| crystal | symmetry | case | theory | remark | smallest-magnitude principal value of the ²⁷Al hyperfine tensor [MHz] | intermediate-magnitude principal value of the ²⁷Al hyperfine tensor [MHz] | aluminum-27 A-tensor principal value with the largest magnitude [MHz] |
|---|---|---|---|---|---|---|---|
| wurtzite AlN | P63mc | Ca on Al's site, charge 0, spin 1/2, about Cs symmetry, nucleus: Al with 4 N at 1.86 to 1.90 Å, 1.9 Å from the atom with the most spin, mean of 2 alike | HSE06 | the isotropic part lacks core polarization | -26.1 | -28.2 | -29.0 |
| corundum (alumina) | - | C-for-Al substitution next to a Ga-for-Al substitution, charge +3, spin 1, about C1 symmetry, nucleus: Al with 6 O at 1.82 to 1.99 Å, 1.88 Å from the atom with the most spin | HSE06 | the isotropic part lacks core polarization | -11.6 | -13.3 | -13.6 |